compound, symmetry, method, calculated band gap [eV]
Be3ZnSe4, "P-43m, No. 215", HSE06, 3.6
Sr2Ag2PAs, "Amm2, No. 38", HSE06, 0.6